Calculated properties

With HSE06 ΔSCF on r2SCAN+rVV10 geometries, we obtain for a Ti atom (bonded to 4 Cl, and to 2 O of the surface) of intact adsorbed TiCl4 on bare anatase TiO2(101) (coverage 0.86 per nm²) (remark: its lab check passed, but had no case like this; less sure for a transition metal in a compound) a Ti 2p3/2 core-level shift with respect to the substrate line of -0.15 eV.